1. GaAs (gallium arsenide), sodium substitutional on gallium (Na_Ga), global-minimum configuration found for each charge state: hybrid DFT (HSE06) (remark: the spin is unsure) (0/-1) charge transition level above the VBM at -1.5% hydrostatic volume change 0.200 eV, (0/-1) charge transition level above the VBM at +1.5% hydrostatic volume change 0.213 eV, charge transition level ε(0/-1) relative to the VBM at -2% biaxial strain in the (001) plane, most favorable defect orientation 0.158 eV, charge transition level ε(0/-1) relative to the VBM at +2% biaxial strain in the (001) plane, most favorable defect orientation 0.125 eV, Fermi level above EV at which the stable charge state changes between 0 and -1, for the lowest-energy defect orientation at -1% strain under uniaxial stress along [110] 0.145 eV, Fermi level above EV at which the stable charge state changes between 0 and -1, for the lowest-energy defect orientation at +1% strain under uniaxial stress along [110] 0.188 eV
2. a-InGaZnO4 (low density, 5.53 g/cc), Ga atom (bonded to 4 O; 3.97 Å from the defect) at an O vacancy holding one H (charge -1; as H on metal; the missing O was bonded to 1 Ga and 2 Zn; nearest metals Zn at 1.2 Å, Zn at 1.8 Å, Ga at 1.9 Å, Zn at 3.3 Å and Ga at 3.8 Å): DFT (r2SCAN) (remark: not checked against measurements; a learned potential made the glass; it may ionize in a larger cell; metals trap two of the electrons, and in HSE06 such forms are almost never as stable as charge +1; without the cell's charged background, about 0.2 eV higher per unit of positive charge; with the core hole its sign may differ) initial-state ΔBE(Ga 1s) vs. the Ga mean in the defect-free film 0.04 eV, initial-state gallium 1s core-electron binding energy minus that of the same atom without the defect -0.11 eV
3. shorted MIM capacitor with a wurtzite Al0.67Sc0.33N(0001) dielectric and Mo(110) electrodes, 8 cation planes thick, ordered alloy with zigzag chains of the rarer cation, bcc Mo strained to fit the film, abrupt single-domain model, with Ta in place of the metal of the electrode's first plane at its top interface, polarized toward the top interface, planes counted from the interface that the polarization points away from: r²SCAN+rVV10 (remark: not checked against measurements) out-of-plane polar cation–anion displacement δz in cation plane 1 0.54 Å, out-of-plane polar cation–anion displacement δz in cation plane 2 0.51 Å, out-of-plane polar cation–anion displacement δz in cation plane 3 0.52 Å, out-of-plane polar cation–anion displacement δz in cation plane 4 0.52 Å, out-of-plane polar cation–anion displacement δz in cation plane 5 0.52 Å, out-of-plane polar cation–anion displacement δz in cation plane 6 0.52 Å
4. m-HfO2, complex of a fluorine substitutional on oxygen and a titanium substitutional on hafnium (F_O–Ti_Hf), charge -1, spin 1, on the O site with 3 Hf at a mean 2.08 Å, about C1 symmetry, nucleus: Hf with 7 O at 2.07 to 2.27 Å, 3.31 Å from the atom with the most spin: PBEsol on HSE06 geometries (remark: hardly checked against measurements for such a metal; the isotropic part lacks core polarization) A_iso(¹⁷⁷Hf) 4.67 MHz, ¹⁷⁷Hf dipolar HFC A_dip (A∥ = A_iso + 2A_dip) 0.07 MHz
5. α-Ga2O3 (R-3c) containing 1.3×10²¹ cm⁻³ substitutional In on Ga sites (3.12% site fraction), neutral dopants in a periodic supercell, undoped r2SCAN lattice parameters, without SOC: DFT (r2SCAN) (remark: not checked against measurements) ΔE_VBM (doped minus undoped, host cores aligned) -0.002 eV, remaining spectral weight at the top of the valence band 98 %, In character of the VBM 1.9 %, energy shift of the bottom of the conduction band on doping, with the cores of the host atoms lined up 0.007 eV, spectral weight retained by the conduction band edge 100 %, percentage contribution of indium to the conduction band minimum (CBM) 2.9 %
6. dissociation of adsorbed Ir(C2H4) into adsorbed Ir and adsorbed C2H4 on the Ir(111) surface at an initial nitrogen coverage of 5.8 atoms/nm², A = 1.03 nm²: RPBE//rev-vdW-DF2 (remark: the surface itself rearranges; only an estimate, as no saddle converged) activation barrier relative to the adsorbed reactant 2.33 eV, reverse activation barrier from the separately adsorbed products 1.30 eV
7. bilayer of GaSe-type Ga2SSe (Se-Ga-Ga-S from the bottom) on HfS2 midway between AbC AbbA and AbC BccB stacking, site letters run upward, cations lowercase and anions uppercase, layers constrained to equal in-plane lattice constants: HSE06-D3(BJ) on r²SCAN+rVV10 geometries (remark: not checked against measurements) electrostatic potential step Δφ across the slab (vacuum above minus below) -196.0 mV
8. interstitial H near the Si2N2O/Si(001) interface, on the a-Si2N2O side, 0.8 Å from interface 1, bonds to Si: 1 at charge +1, 1 at charge -1: hybrid DFT (HSE06) (remark: one site in one model) net magnetic moment (spin only) in charge state -1 0.00 Bohr magnetons, shortest bond distance from the H atom, to a neighbouring Si, charge state -1 1.486 Å, q_IAO(H), charge state -1 -0.22 e
9. β-phase Si3N4 (0001) surface with areal densities of 6.0 NH2/nm² and 6.0 NH/nm², loss peak (mostly the N-C stretch of CH2 bonded to C and N) in the infrared difference spectrum (after less before, reacting groups only, field normal to the surface, 20 cm-1 line width) of the step N-Hf(NH2)(NEtMe)2* + NH3 → N-Hf(NH2)2(NEtMe)* + HNEtMe (earlier: Hf(NEtMe)4 binds at N-H and loses NEtMe as HNEtMe, then NH3 replaces the grafted group's NEtMe with NH2, releasing HNEtMe), simulation cell of 1.5 nm²: r²SCAN+rVV10 (remark: not checked against measurements; the product may have lower forms) IR intensity loss per cell (equivalent single line of the same peak height) 9.4 km/mol
10. amorphous In-Ga-Zn oxide (In:Ga:Zn = 2:1:2), O atom (bonded to 2 In and 2 Ga at 1.93 to 2.42 Å), defect-free, quenched sample 7: HSE06 on r²SCAN geometries (remark: such values missed their lab check; a learned potential made the glass; the sign means little, as η is near 1) ¹⁷O quadrupolar coupling constant C_Q 2.46 MHz
11. additional yttrium atom in an amorphous SiOCN matrix containing 11% hydrogen, averaged over cells with only the lowest-energy site of each counted: r²SCAN+rVV10 on r²SCAN geometries (remark: not checked against measurements; the glass is a bond-switching model; charge or spin leaves the guest in some cells) (0/+1) charge transition level above the VBM 3.37 eV
12. reaction SiH3CH3* → CH3* + SiH3* on Si-terminated PtSi(011) (axes b < a < c) precovered with 15.8 Si per nm², A = 1.58 nm²: r²SCAN+rVV10//rev-vdW-DF2 (remark: the same calculation in rev-vdW-DF2 missed its lab check on clean surfaces' barriers; the search may have missed a lower arrangement of the layer; it binds differently on the clean surface) ETS(covered) − ETS(clean), both relative to the gas phase 0.73 eV
13. SrZrO3-based perovskite alloy with 1 Zn on the Zr sublattice and 2 La on the Sr sublattice per 8 formula units, lowest-energy configuration found, zero stress, space group P1, pseudocubic axes with a ≤ b ≤ c: PBEsol on r²SCAN+rVV10 geometries (remark: this method missed its lab check) ion-clamped dielectric constant in the a direction 4.72, high-frequency dielectric constant along b 4.78, optical dielectric constant along the c axis 4.76
14. bare AlN(10-10), O atom (bonded to H and C; donating an H bond to N) of intact adsorbed hexafluoroacetylacetone (enol), coverage 1.08 per nm²: HSE06 ΔSCF on r²SCAN+rVV10 geometries (remark: its lab check passed, but had no case like this; at best metastable, as a reacted form is lower) O 1s core ionization energy (relative to the vacuum level of the surface with no adsorbate, calibrated using one experimental peak) 537.14 eV
15. Ga2O3 in the amorphous phase, Ga atom (bonded to 4 O; 2.64 Å from the defect) at interstitial H (charge -1; as a hydroxyl; nearest metals Ga at 2.4 Å, Ga at 2.6 Å, Ga at 2.6 Å, Ga at 2.7 Å and Ga at 2.8 Å): DFT (r2SCAN) (remark: not checked against measurements; a learned potential made the glass; metals trap two of the electrons; includes a lasting rearrangement of the glass; without the cell's charged background, about 0.2 eV higher per unit of positive charge; with the core hole its sign may differ) initial-state ΔBE(Ga 1s) vs. the Ga mean in the defect-free film 0.00 eV, initial-state gallium 1s core-electron binding energy minus that of the same atom without the defect -0.04 eV
16. the gas-phase ligand exchange AlF3 + SnCl4 → AlClF2 + SnCl3F: CCSD(T)//ωB97X-D3(BJ) (remark: not checked against measurements) enthalpy change from reactants to products at 298 K 57.6 kJ mol⁻¹
17. reaction Ti(N(CH3)2)2Cl2* → Ti(N(CH3)2)2Cl* + Cl* on Al-terminated Al3Ti(110) precovered with 7.1 CH3 per nm², A = 1.4 nm²: RPBE//rev-vdW-DF2 (remark: the layer has a lower arrangement that the search missed; the layer rearranges into a higher form than its reference, and a lower one may exist; the search may have missed a lower arrangement of the layer; the layer is metastable; any barrier to entering the layer is left out; only an estimate, as no saddle converged) Ea,app (from the gas-phase reactant) 1.97 eV
18. reaction Sb(N(CH3)2)3(g) + Si2H6(g) → Sb(N(CH3)2)2(SiH3)(g) + SiH3N(CH3)2(g): ωB97M-V on a saddle from the learned potential OrbMol-v2 (remark: not checked against measurements; DFT didn't confirm this saddle) electronic energy of the singlet transition state relative to the separated reactants 98.0 kJ mol⁻¹
19. Si, tellurium–vacancy pair (Te_Si–Va_Si), global-minimum configuration found for each charge state: hybrid DFT (HSE06) (remark: the spin is unsure) defect relaxation volume for q = 0 -4.1 Å^3, dE_f/dε for biaxial strain in the (001) plane, tension positive, q = 0 31 meV/%, minimum ∂E_form/∂ε over orientations, uniaxial tension along [110] with lateral relaxation, charge state 0 -7 meV/%, strain sensitivity of the defect formation energy under [110] uniaxial tensile stress, signed maximum over orientations (q = 0) 36 meV/%
20. monoclinic ZrO2 [P21/c], complex of a carbon substitutional on oxygen and a chlorine substitutional on oxygen (C_O–Cl_O), charge -2, spin 1/2, on the O site with 4 Zr at a mean 2.21 Å and the O site with 3 Zr at a mean 2.09 Å, about C1 symmetry, nucleus: Zr with 7 O at 2.02 to 2.31 Å, 3.27 Å from the atom with the most spin: hybrid DFT (HSE06) (remark: hardly checked against measurements for such a metal; much of the isotropic part may be the PAW potential's error; the isotropic part is numerically unsure by about 3 MHz; the orbital term is left out, and may be large; the isotropic part lacks core polarization) ⁹¹Zr isotropic hyperfine coupling constant 4.50 MHz
21. reactant complex of the gas-phase abstraction Rh(EtCp)(chd) + OH → Rh(cyclo[C(CH2CH2)CHCHCHCH])(chd) + H2O, doublet; chd: 1,3-cyclohexadiene: r²SCAN-D4//ωB97X-D3(BJ) (remark: not checked against measurements) enthalpy minus the summed enthalpies of the isolated reactants, all at 298 K -95.4 kJ mol⁻¹
22. amorphous ternary oxide containing indium and zinc in a mole ratio of 2 to 1, In atom (neighbours O at 2.09, 2.13 and 2.15 Å; H at 2.02 Å; nearest metal Zn at 2.96 Å; 1.73 Å from the defect) with the most spin in its sphere at an O vacancy with one H 2.7 Å away (charge 0; as H on metal; the missing O was bonded to 3 In; the metals nearest to the vacant site are In at 1.7 Å, Zn at 2.4 Å, In at 2.5 Å, Zn at 2.5 Å and Zn at 3.2 Å): DFT (r2SCAN) (remark: not checked against measurements; a learned potential made the glass; the structure isn't a minimum in HSE06; it may ionize in a larger cell; this method's Ga and In couplings were 30 to 70% too small in two measured radicals; the isotropic part lacks core polarization; this form is never the stable one in HSE06) isotropic hyperfine parameter a for In-115 3365 MHz, weakest principal hyperfine coupling to the indium-115 nucleus 3254 MHz, principal hyperfine parameter Aii of ¹¹⁵In (second largest in magnitude) 3262 MHz, largest-magnitude principal value of the ¹¹⁵In hyperfine tensor 3579 MHz
23. Ni [Fm-3m], surface step with line direction [011] on the (100) plane, non-reconstructed (5 -1 1) vicinal slab, 1 ML step height, 6.1 Å terrace width: LDA on rescaled PBEsol geometries (remark: such dipoles came out smaller than the few measured ones) step dipole moment per repeat unit (positive when it reduces the work function) 0.069 D
24. OH-terminated α-quartz SiO2(0001) (geminal silanols, 9.7 OH/nm²), etch step (*O)2SiF2 + HCl(g) + NH3(g) → (*O)SiClF2 + *OH + NH3(g) (HCl breaking the Si-O back bond, with NH3 as the proton's relay), in-plane cell area of 1.44 nm²: r²SCAN+rVV10 (remark: this method missed its lab check on barriers; a higher saddle may lie on the way; the saddle covers only a later part of the step; the saddle covers only part of the step) ΔE‡_rev (adsorbed products → TS) 0.20 eV
25. fluorinated α-Al2O3(0001) with 15.3×10¹⁴ F/cm², reaction Al(OiPr)2* + F* → Al vacancy + AlF(OiPr)2(g) at a top Al atom (originally bonded to 3 O and 3 F), cell area 1.37 nm²: ωB97M-V//r²SCAN+rVV10 (remark: not checked against measurements; a state may be metastable) energy required for desorption of the etch product 4.60 eV
26. 4H-SiC [P63mc], Ge on C's site, 4H polytype, hexagonal (h) C site, charge +1, 1 unpaired electron: r²SCAN + T-matrix (remark: not checked against measurements; the defect's scattering is probably a little low; a charged defect's resonance can depend on the cell's size; leaves out scattering by the defect's spin or reorientation; rough, as its electronic state depends on the k-points) lowest resonant phonon-scattering frequency, sharp or broad, from the scattering phase shifts 4.9 THz
27. CH3(ads) on (Al,Sc)-terminated Al3Sc(111) (Sc precoverage = 10.3 atoms/nm²), A = 1.16 nm²: rev-vdW-DF2 net charge of the adsorbed species by Bader analysis -0.81 e, change in work function due to adsorption -0.14 eV, upper end of the adsorbate's harmonic vibrational spectrum 2800 cm^-1
28. Si3Ge:Bi (P-4m2, [Bi] = 1.9×10²⁰ cm⁻³, 0.521% of Si sites), ordered alloy host, neutral dopants in a periodic supercell, site with 2 Si and 2 Ge neighbors, lattice fixed at undoped r2SCAN values, C2v site, without spin-orbit coupling: TASK on r²SCAN geometries (remark: not checked against measurements; another form is close in energy, and other methods may prefer it) height of the Fermi level above the conduction band bottom for rigid-band doping of the pure crystal to the same free-electron density 0.267 eV, D(EF) for rigid bands of the pure host at matched electron density 1.8e+21 per eV per cm³
29. HfZrO4 (hafnium zirconium oxide) [Pc], complex of an aluminum substitutional on hafnium and a titanium substitutional on hafnium (Al_Hf–Ti_Hf), polar orthorhombic phase, Hf and Zr in alternate (001) planes, charge -2, spin 1/2, about C1 symmetry, nucleus: O with 1 Hf at 2.00 Å, 1 Zr at 2.10 Å and 1 Ti at 2.13 Å, 2.13 Å from the atom with the most spin: DD-PBE0 on HSE06 geometries isotropic hyperfine parameter a for ¹⁷O 1.07 MHz, ¹⁷O dipolar hyperfine coupling T (A∥ = a_iso + 2T) -2.03 MHz, e²qQ/h for ¹⁷O 1.71 MHz, net unpaired spin inside the atomic Voronoi polyhedron 0.020 electrons
30. GaN (gallium nitride), complex of a zinc substitutional on gallium and a vacant gallium site (Zn_Ga–Va_Ga), total magnetization (μB): 2 for q = 0, 3 for q = -1, metastable minimum for q = 0: hybrid DFT (HSE06) (remark: the same atoms are lower as another defect; may be a broken-symmetry spin state; the spin is unsure; such values missed their lab check) emission bandwidth at 0 K for hole capture by a center of charge -1 0.38 eV
31. hydrogenated amorphous silicon carbonitride (SiCN:H) with 21% H (modelled as Si46N32C26H28), reaction Si-H + H2 → Si-H + H2 of one molecule with one Si-H bond, at one 1.49 Å bond picked for a low transition state, with the attacked Si bonded to 1 H, 1 N and 2 C, and the leaving H to 1 Si: r²SCAN+rVV10 (remark: the glass is a bond-switching model; this glass's gap and easiest reactions may be those of defects; an exchange, so it measures only a rearrangement of the glass) ZPE correction to the reaction energy (relative to the free gas and the empty glass, by-product removed to the gas phase) 0.00 eV
32. gaseous SiH2(OH)2, name: dihydroxysilane: binary-encounter-Bethe (BEB) theory on Hartree-Fock orbitals with an ωB97M-V threshold (remark: this method missed its lab check) total electron ionization (EI) cross-section maximum 6.77 Å²